First-principles data

[vdW-DF-cx] Sc2Pt2Al in Immm: heat of formation = -1.11 eV per atom
[PBEsol] HfCrAl6 in P4/mmm: heat of formation = -0.26 eV per atom
[LDA] SbGa3P2As2 in Cm, #8: heat of formation = -0.10 eV per atom
[SCAN] Zr2TiVS8 in P-3m1, #164 (remark: doubtful: it includes the strain energy of another functional's geometry): heat of formation = -1.52 eV per atom
[HSE06] Sc2VNiO6 in P21/c (remark: doubtful: it includes the strain energy of another functional's geometry): heat of formation = -2.96 eV per atom
[MACE-MPA-0 (machine-learned potential)] W3FeCo4 in I4/mmm: heat of formation = 0.04 eV per atom
[r2SCAN+rVV10] HfNbS3Te in P3m1, #156: heat of formation = -1.26 eV per atom
[BEEF-vdW] Cs3K3H4F2 in C2 (remark: doubtful: it includes the strain energy of another functional's geometry): heat of formation = -1.07 eV per atom
[r2SCAN] Pb4HgS4Te in I4/m: heat of formation = -0.49 eV per atom
[r2SCAN] LaBi2 in Cmmm, #65 (remark: doubtful: it includes the strain energy of another functional's geometry): heat of formation = -0.83 eV per atom
[r2SCAN+rVV10] CrTiF5 in Immm (remark: doubtful: it includes the strain energy of another functional's geometry): heat of formation = -3.21 eV per atom
[HSE06] TiMo2Si3C6 in P3m1 (remark: doubtful: it includes the strain energy of another functional's geometry): heat of formation = 0.14 eV per atom
[MACE-MPA-0 (machine-learned potential)] SrGe2Sb2 in R-3m, #166: heat of formation = -0.26 eV per atom
[MS0] MgHg2Zn2Se5 in R3m, #160 (remark: doubtful: it includes the strain energy of another functional's geometry): heat of formation = -0.61 eV per atom
[PBEsol] YCo2Zn in Pmma, #51: heat of formation = -0.24 eV per atom
[r2SCAN] InGa5P2Bi4 in P3m1: heat of formation = -0.04 eV per atom
[r2SCAN] Ag2HgGeS4 in I-42m, #121: heat of formation = -0.29 eV per atom
[MS1] Bi2STeH2 in P-3m1, #164: heat of formation = 0.23 eV per atom
[LDA] InSiTe3 in C2/m (remark: doubtful: it includes the strain energy of another functional's geometry): heat of formation = -0.17 eV per atom
[r2SCAN] MoP2 in Pa-3, #205: heat of formation = 0.09 eV per atom
[SCAN+rVV10] MgPtGa in P-62m: heat of formation = -0.88 eV per atom
[MS-B86bl] B2 MgLa in Pm-3m, #221: heat of formation = -0.12 eV per atom [measured: formation enthalpy -4.3 kcal/mol (298 K)]
[PET-OMat-S (machine-learned potential)] AgSnBi in P-43m, #215: heat of formation = 0.06 eV per atom
[PBEsol] Mg2RuAl in P6_3/mmc, #194: heat of formation = -0.17 eV per atom
[r2SCAN+rVV10] Mo4TiSSe9 in P3m1: heat of formation = -0.68 eV per atom
[LDA] MgSnZn4O6 in P3 (remark: doubtful: it includes the strain energy of another functional's geometry): heat of formation = -1.86 eV per atom
[r2SCAN] Ca3MgS4 in Cmmm, #65: heat of formation = -2.23 eV per atom
[LAK] LaMn2In2B in P4/mmm (remark: doubtful: it includes the strain energy of another functional's geometry): heat of formation = -0.18 eV per atom
[BEEF-vdW] CaMnIrGe2 in I-4m2, #119: heat of formation = -0.50 eV per atom
[SevenNet-0 (machine-learned potential)] BaSiN2O8 in C2/m, #12: heat of formation = -1.05 eV per atom
[PBEsol] CaYCu2Sn2 in P-3m1: heat of formation = -0.55 eV per atom
[PBEsol] Ti6IrCo in I4/mmm, #139: heat of formation = -0.36 eV per atom